Computed values

amorphous SiO2 slab bearing 4.1 OH per square nanometer of surface, loss peak (mostly the Si-H stretch of SiH bonded to two Cl and O) in the infrared difference spectrum (after less before, reacting groups only, field normal to the surface, 20 cm-1 line width) of the step O-SiHCl2* + H2O → O-SiHCl(OH)* + HCl (earlier: SiHCl3 binds at O-H and loses Cl as HCl), cell covering 1.5 square nanometres
functional: r2SCAN+rVV10
remark: such values missed their lab check in r2SCAN+rVV10; one small patch, and a learned potential made the glass; the product may have lower forms
harmonic frequency: 2335 cm^-1

Si(100)-(2×1), with one H on each dimer atom, band of the antisymmetric C-H stretch of CH3 bonded to C (2 modes per cell) at the reacting site after the step Si-H* + Si(nPr)(OMe)3 → Si-Si(nPr)(OMe)2* + MeOH, 1.2 nm² cell
functional: rev-vdW-DF2
remark: the product may have lower forms
intensity-weighted mean harmonic frequency: 2998 cm^-1

β-Si3N4(0001) with NH2 and NH coverages of 6.0 and 6.0 nm⁻², gain peak (mostly the antisymmetric Si-N stretch of N bonded to Hf and two Si) in the infrared difference spectrum (after less before, reacting groups only, field normal to the surface, 20 cm-1 line width) of the step N-H* + Hf(OMe)4 → N-Hf(OMe)3* + MeOH, cell covering 1.5 square nanometres
functional: r2SCAN+rVV10
remark: such values missed their lab check in r2SCAN+rVV10; the product may have lower forms
harmonic frequency: 1081 cm^-1

hydroxylated m-HfO2(-111) surface (OH coverage: 2.3 nm⁻² terminal, 2.3 nm⁻² bridging), band of the O-H stretch of hydrogen-bonded OH bonded to two Hf (one mode per cell) at the reacting site after the step O-H* + HfBr4 → O-HfBr3* + HBr, cell covering 1.3 square nanometres
functional: r2SCAN+rVV10
remark: such values missed their lab check in r2SCAN+rVV10; the product may have lower forms
harmonic frequency: 3058 cm^-1
harmonic frequency ω of the deuterated analog (D for H): 2231 cm^-1

α-Al2O3 [R-3c], La on Al's site next to interstitial H, charge +1, C1 symmetry, local vibrational mode: the highest of 2, mainly a stretch of O-H
functional: r2SCAN
remark: rough, as the stretch pulls hard on its neighbours
harmonic vibrational frequency: 3368 cm^-1
harmonic wavenumber with deuterium substituted for the hydrogen atom of the defect: 2448 cm^-1
harmonic wavenumber after ¹⁶O → ¹⁸O isotopic substitution of one oxygen atom 0.98 Å from the defect's hydrogen: 3357 cm^-1